DFT results

1. FeBe12 [I4/mmm]: r2SCAN (remark: metallic, and in good metals electrons carry most of the heat) bulk over shear modulus 0.95, longitudinal sound speed 10.6 km/s, transverse sound speed 7.00 km/s, mean sound speed 7.66 km/s, Debye temperature 1134 K, minimum lattice thermal conductivity 3.4 W/(m K)
2. Pd2 Se2 Te1 [P2$_1$/m]: r2SCAN electrons per atom (filled shells, Se 4p) 4.2, band centre from the Fermi level (filled shells, Se 4p) -3.73 eV
3. Pd2 Se3 [R$\bar{3}$c]: r2SCAN nearest neighbours (Pd–Se) 2.54 Å
4. Al2 Ga1 Rh1 Sc3 Sn2 [Amm2]: r2SCAN electrons per atom (filled shells, Ga 4p) 2.4, band centre from the Fermi level (filled shells, Ga 4p) -3.74 eV, electrons per atom (filled shells, Al 3p) 2.3, band centre from the Fermi level (filled shells, Al 3p) -3.83 eV, electrons per atom (filled shells, Sn 5s) 1.3, band centre from the Fermi level (filled shells, Sn 5s) -8.37 eV
5. Ni2 Sc2 Zn3 [C2/m]: r2SCAN permittivity at 633 nm (ε1) -3.2, permittivity at 633 nm (ε2) 16
6. LaYGe3 [Cmcm]: r2SCAN states at the Fermi level 0.60 per eV per atom
7. Cd1 Cs1 Np1 Se3 [Cmcm]: r2SCAN+rVV10 effective density of valence states at 300 K 1.2e+20 per cm³, distance to the next valence band of its spin 0.00 eV, distance to the valence top of the other spin 1.63 eV
8. (NH$_4$)$_2$CrCl$_5$·H$_2$O [Pnma]: r2SCAN+U+rVV10 field gradient Vzz (N) 0.32 ×10²¹ V/m², field gradient's asymmetry (N) 0.92, quadrupole coupling size (N) 0.160 MHz, highest NQR line (N) 0.157 MHz, field gradient Vzz (Cr) 2.18 ×10²¹ V/m², field gradient's asymmetry (Cr) 0.54